Task: estimate the optB88-vdW on rev-vdW-DF2 geometries result for an ordered monolayer of the phosphonic acid C11H26NO3P (R-PO(OH)2 → RPO3H* + ½ H2, R = 11-aminoundecyl) on (0001) face of bare ruthenium (3.97 × 10¹⁴ molecules/cm², 1 per cell) (remark: not checked against measurements).
Answer: SAM formation energy per molecule vs the unfunctionalized surface and gas-phase precursor (negative if exothermic) -3.46 eV

Task: estimate the BEEF-vdW on rev-vdW-DF2 geometries result for an ordered monolayer of the thiol C11H24S (R-SH → RS* + H*, R = undecyl, H* on a surface anion) on bare monoclinic ZrO2(-111) (2.25 molecules per nm², 1 per cell) (remark: not checked against measurements).
Answer: SAM formation energy per molecule vs the unfunctionalized surface and gas-phase precursor (negative if exothermic) -1.68 eV